First-principles data

According to PET-OMAD-S (machine-learned potential), Cu7In3 (space group C2, no. 5) (-2% [010] uniaxial strain) has an energy difference ΔE with respect to the unstrained lattice of 1.908 meV atom⁻¹ and a stress along the uniaxial loading direction (positive for tension) of -1.972 GPa.

At the PET-MAD-S 1.6 (machine-learned potential) level, K2SnCl6 (space group Fm-3m) (+2.4% uniaxial strain along [110]) shows an energy difference ΔE with respect to the unstrained lattice of 1.043 meV atom⁻¹ and a stress along the uniaxial loading direction (positive for tension) of 0.470 GPa.

At the EAM (force field) level, NiPtAg2Cu4 (space group P4/mmm, no. 123) ((001) biaxial strain, ε∥ = +2.4%, ε⊥ = 0) shows an energy difference ΔE with respect to the unstrained lattice of 10.66 meV atom⁻¹ and an average in-plane normal stress (+ tensile, − compressive) of 5.040 GPa.

At the PET-OMat-S (machine-learned potential) level, Ta4WMo3N8 (space group C2/m) (+2.25% biaxial strain in the (010) plane, other dimensions held) shows an energy difference ΔE with respect to the unstrained lattice of 26.67 meV atom⁻¹ and an average in-plane normal stress (+ tensile, − compressive) of 17.22 GPa.

According to PET-OMAD-S+D3(BJ) (machine-learned potential), ordered GaTe0.25Se0.75 (space group P3m1, no. 156) (-1.5% [1-100] uniaxial strain) has an energy difference ΔE with respect to the unstrained lattice of 1.342 meV atom⁻¹ and a stress along the uniaxial loading direction (positive for tension) of -1.192 GPa.

At the PET-OMat-S+D3(BJ) (machine-learned potential) level, Si3As3N (space group P6_3/m, no. 176) (biaxial ε∥ = +1.5%, (0001) plane) shows an energy difference ΔE with respect to the unstrained lattice of 2.357 meV atom⁻¹ and an average in-plane normal stress (+ tensile, − compressive) of 1.362 GPa.

At the MACE-MPA-0 (machine-learned potential) level, orthorhombic perovskite potassium niobate (sheared by +1.5% between the [100] and [010] axes) shows an energy difference ΔE with respect to the unstrained lattice of 0.761 meV atom⁻¹ and a shear stress component of 1.181 GPa.

At the RPBE level, Cd6S5Se (space group Cm) (+2% biaxial strain in the (001) plane) shows an energy difference ΔE with respect to the unstrained lattice of 4.297 meV atom⁻¹ and an average in-plane normal stress (+ tensile, − compressive) of 1.220 GPa.

At the MACE-MPA-0+D3(BJ) (machine-learned potential) level, ordered Ga0.6Al0.4P0.2As0.8 (space group R3m, no. 160) (-2% [0001] uniaxial strain) shows an energy difference ΔE with respect to the unstrained lattice of 3.515 meV atom⁻¹ and a stress along the uniaxial loading direction (positive for tension) of -2.510 GPa.

At the PET-OMAD-S (machine-learned potential) level, CaPd2Ge2 (space group I4/mmm) (-1.5% biaxial strain in the (001) plane) shows an energy difference ΔE with respect to the unstrained lattice of 2.806 meV atom⁻¹ and an average in-plane normal stress (+ tensile, − compressive) of -1.520 GPa.

According to PBE+D3(BJ), ordered W0.5Mo0.5S2 (space group P-3m1, no. 164) (biaxial ε∥ = -1%, (0001) plane) has an energy difference ΔE with respect to the unstrained lattice of 3.452 meV atom⁻¹ and an average in-plane normal stress (+ tensile, − compressive) of -3.050 GPa.

According to LAK, YSc2N3 (space group I4/mmm, no. 139) ((001) biaxial strain, ε∥ = +2.4%, ε⊥ = 0) has an energy difference ΔE with respect to the unstrained lattice of 18.69 meV atom⁻¹ and an average in-plane normal stress (+ tensile, − compressive) of 9.316 GPa.

At the PET-OMAD-S (machine-learned potential) level, HfO2 (space group P42/nmc) (+3% uniaxial strain along [001], other dimensions held) shows an energy difference ΔE with respect to the unstrained lattice of 8.267 meV atom⁻¹ and a stress along the uniaxial loading direction (positive for tension) of 7.719 GPa.

At the r2SCAN meta-GGA level, ZrSiO4 (space group I41/amd) (-3% uniaxial strain along [110]) shows an energy difference ΔE with respect to the unstrained lattice of 4.882 meV atom⁻¹ and a stress along the uniaxial loading direction (positive for tension) of -4.706 GPa.

According to RPBE+D3, ordered Sn0.5Si0.5C (space group P3m1, no. 156) (biaxial ε∥ = -0.75%, (0001) plane) has an energy difference ΔE with respect to the unstrained lattice of 2.016 meV atom⁻¹ and an average in-plane normal stress (+ tensile, − compressive) of -3.095 GPa.

According to GGA-PBEsol, cubic GeTe (space group Fm-3m) (-1.5% biaxial strain in the (001) plane) (remark: doubtful) has an energy difference ΔE with respect to the unstrained lattice of 6.618 meV atom⁻¹.